Computed values

We ran r²SCAN+rVV10 on ZrVTe4 (Pnma) and found that its maximum local magnetic moment is 2.18 μ_B, its μ_0M is 0.15 T, its modulus of the electron spin polarization P(E_F) is 15 % and its E(lowest non-FM order) − E(FM) is 8 meV per magnetic atom.
When Mn2FeS3 (P4/nmm) is calculated with PBEsol, the maximum local magnetic moment is 3.42 μ_B, the μ_0M is 0.00 T, the modulus of the electron spin polarization P(E_F) is 0.00 % and the E(lowest non-FM order) − E(FM) is -83 meV per magnetic atom.
We ran r2SCAN on Li₃CoPt₄ (I4/mmm) and found that its maximum local magnetic moment is 2.23 μ_B, its μ_0M is 0.00 T, its modulus of the electron spin polarization P(E_F) is 0.00 % and its E(lowest non-FM order) − E(FM) is -51 meV per magnetic atom.
We ran r²SCAN+rVV10 on Y₂TaPdS₆ (R3̄m) (remark: the magnetic order is undecided) and found that its maximum local magnetic moment is 0.97 μ_B, its μ_0M is 0.05 T and its modulus of the electron spin polarization P(E_F) is 100 %.
We ran r2SCAN on V2CuSn (Imm2) and found that its maximum local magnetic moment is 1.83 μ_B, its μ_0M is 0.02 T and its modulus of the electron spin polarization P(E_F) is 17 %.
When Sr₃Cu₂Tc₃O₁₀ (P1) is calculated with r²SCAN+U, the maximum local magnetic moment is 1.53 μ_B, the μ_0M is 0.00 T and the E(lowest non-FM order) − E(FM) is -337 meV per magnetic atom.
When NiCr₂ZrO₆ (P3̄m1) is calculated with r²SCAN+U (remark: the magnetic order is undecided), the maximum local magnetic moment is 2.43 μ_B, the μ_0M is 0.73 T and the E(lowest non-FM order) − E(FM) is 0.0 meV per magnetic atom.
When Ni2WAl (P-1) is calculated with r2SCAN (remark: the magnetic order is undecided), the maximum local magnetic moment is 0.35 μ_B, the μ_0M is 0.04 T, the modulus of the electron spin polarization P(E_F) is 16 % and the E(lowest non-FM order) − E(FM) is 0.0 meV per magnetic atom.